First-principles data

crystal; case; functional; remark; result
reaction Ru(cymene)(chd)* + O* → Ru(cyclo[CH2CHCHCHCHCH])(cymene)* + OH* on Ru(10-15) precovered with 5.9 O per nm²; 1.69 nm² cell, chd: 1,3-cyclohexadiene, cymene: p-cymene; harmonic transition-state theory on RPBE//rev-vdW-DF2; "the layer rearranges into a higher form than its reference, and a lower one may exist; an adsorbate's ring lies on the surface, and has nearly left its metal; an adsorbed state may be short-lived; it may split as it lands; the barrier may be far too high, as the path may not begin at the reactant's lowest pose; the search may have missed a lower arrangement of the layer; may be too fast, as any rise to the separated fragments isn't counted"; "log10 of the forward rate constant in s⁻¹ at 200 °C, per site at unit coverages -4.4; log10 of the forward rate constant in s⁻¹ at 300 °C, per site at unit coverages -1.4; log10 of the forward rate constant in s⁻¹ at 400 °C, per site at unit coverages 0.8"
β-Si3N4(0001) functionalized with NH2 at 6.0/nm² and NH at 6.0/nm²; "gain peak (mostly the bend of NH bonded to two Si; the lower in wavenumber of 2 such) in the infrared difference spectrum (after less before, reacting groups only, field normal to the surface, 20 cm-1 line width) of the step N-H* + SiCl4 → N-SiCl3* + HCl, slab model with a cell area of 1.5 nm²"; r2SCAN+rVV10; "not checked against measurements; the product may have lower forms"; increase in infrared intensity per cell (equivalent single line of the same height) 9.9 km/mol
Hf at the Σ19 (116)[1-10] symmetric tilt grain boundary in bcc Mo; one solute atom per 0.61 nm²; RPBE; only its sign in r2SCAN was checked against measurements; effect of solute on work of separation, per solute atom, Rice-Wang (positive = cohesion-enhancing, negative = embrittling), without solute rearrangement to other surface sites 0.70 eV
Ir(111), with a quarter layer of O in fcc hollows (2×2); band of the antisymmetric Ru-C stretch of CH bonded to two C and Ru (4 modes per cell) at the reacting site after the step RuCp2 → C10H9Ru* + H* (RuCp2 dissociates at a C-H bond of a ring), slab model with a cell area of 1.0 nm²; DFT (PBEsol); "such values missed their lab check in r2SCAN+rVV10; the product may have lower forms"; intensity-weighted ⟨ν̃_harm⟩ 400 cm-1